formula  space group  system  functional  calculated smallest direct gap [eV]
ordered Sc₀.₇₅Ga₀.₂₅N  #65  -  HSE03  1.359
KNa2P  Pmmn  +1.5% biaxial strain in the (001) plane  RS-DDH  1.094
In2Al5As4P3  R3m  -  HSE06 hybrid DFT  1.933
ZnHgBeS₃  #44  (100) biaxial strain, ε = +1.5%  ωB97X  6.997